First-principles data

reaction Ru(acac)2(CO)2* → Ru(acac)(CO)2* + acac* on Ru(0001), acac: acetylacetonate by rev-vdW-DF2 (remark: this method puts whole depositions too far uphill) -> reaction energy (each species adsorbed separately) -1.73 eV
single Rh atom adsorbed on clean InP(110) by r2SCAN+rVV10 (remark: this method missed its lab check on barriers; it lies within the top layers, so is no ordinary adatom) -> hopping diffusion barrier in the easiest direction 0.475 eV, hopping diffusion barrier in the second easiest direction 1.505 eV